First-principles data

PBEsol gives the point defect Pb_Al (site 2 of 3) in ordered Ga0.625Al0.375As (R3m) (1/9 substitution) a ΔE_sub of 2.00 eV.

LDA predicts that Cu substituting for Ir in IrB (Cmcm) (1 in 16) (remark: doubtful: it includes the strain energy of another functional's geometry) has a ΔE_sub of 2.64 eV.

PBEsol predicts that the point defect Hg_Zn (site 2 of 2) in Ba2Zn2PAsO (Cm) (1/8 substitution) has a ΔE_sub of 1.05 eV.

vdW-DF2 predicts that the point defect Co_Ru in SrRu2SiP (I4mm) (1/10 substitution) (remark: doubtful: it includes the strain energy of another functional's geometry) has a ΔE_sub of 0.28 eV.

PBEsol+D3(BJ) predicts that the point defect Se_S (next to 1 Ag, 3 Ba and 2 Bi) in Ba2Ag5BiS6 (C2/m) (1/18 substitution) (remark: doubtful: it includes the strain energy of another functional's geometry) has a ΔE_sub of 0.44 eV.

r2SCAN gives Cr substituting for Se in EuSeO3Cl (Pnma) (1 in 4) (remark: doubtful: the run may have ended in a false, metastable or unconverged electronic or spin state) a ΔE_sub of -2.95 eV.

LDA gives the point defect P_S (site 2 of 4) in ZrSn3S6Te2 (Cm) (1/12 substitution) a ΔE_sub of 1.54 eV.

r2SCAN+SOC predicts that the point defect As_Ge (next to 3 Hf and 6 Ru) in HfRuGe (Cc) (1/12 substitution) (remark: doubtful: it includes the strain energy of another functional's geometry) has a ΔE_sub of -0.12 eV.

rVV10 gives Bi substituting for Te (site 5 of 5) in Zr4SnSe5Te5 (P3m1) (1 in 15) a ΔE_sub of 1.58 eV.

HSE06 gives the point defect Li_Ni in δ-Al3Ni2 (1/12 substitution) (remark: doubtful: it includes the strain energy of another functional's geometry) a ΔE_sub of 1.66 eV.

HSE06 gives Ta substituting for Nb in KNbO3 (Amm2) (1 in 8) a ΔE_sub of -0.68 eV.

PBEsol predicts that the point defect Hf_Sn in pyrochlore La2Sn2O7 (1/8 substitution) has a ΔE_sub of -5.26 eV.

PBEsol gives the point defect C_O (next to 2 Sn) in Ba3ScSn2O9 (P-3m1) (1/18 substitution) a ΔE_sub of 7.19 eV.

PBEsol gives the point defect Ge_As (site 2 of 2) in ordered AlAs0.8Sb0.2 (Cm) (1/12 substitution) (remark: doubtful) a ΔE_sub of 1.64 eV.

LDA predicts that the point defect Pb_Sn in Sr2SnO4 (P4_2/ncm) (1/4 substitution) (remark: doubtful: it includes the strain energy of another functional's geometry) has a ΔE_sub of 3.00 eV.

r2SCAN predicts that the point defect Sb_P in Ti4CP2N (P-3m1) (1/8 substitution) has a ΔE_sub of 2.42 eV.

LDA predicts that Bi substituting for As (site 5 of 7) in InGa6As7 (Cm) (1 in 21) (remark: doubtful: it includes the strain energy of another functional's geometry) has a ΔE_sub of 0.94 eV.

optB88-vdW gives Si substituting for C (site 2 of 6) in Al4Hf2ZrC6 (R3m) (1 in 24) (remark: doubtful: it includes the strain energy of another functional's geometry) a ΔE_sub of 3.33 eV.

PET-OMat-S+D3(BJ) (machine-learned potential) predicts that Rb substituting for Ba in K2BaBiH (P2/m) (1 in 6) has a ΔE_sub of 0.88 eV.

PBEsol gives the point defect Ge_O (site 2 of 3) in BaNb2O6 (Pbam) (1/24 substitution) a ΔE_sub of 7.68 eV.

WC predicts that the point defect Nb_V in C15 TaV2 (Fd-3m) (1/16 substitution) (remark: doubtful: it includes the strain energy of another functional's geometry) has a ΔE_sub of 0.37 eV.

HSE06 gives the point defect P_O (site 4 of 4) in Zn3Ta2O8 (C2/c) (1/16 substitution) a ΔE_sub of 5.54 eV.

PBEsol predicts that the point defect P_As (next to 4 In) in In4Ga3As3Sb4 (P1) (1/6 substitution) has a ΔE_sub of 0.02 eV.

r2SCAN+SOC predicts that Bi substituting for Sb (8-fold site) in Nb2AlSb3 (P-4m2) (1 in 24) (remark: doubtful: it includes the strain energy of another functional's geometry) has a ΔE_sub of 1.24 eV.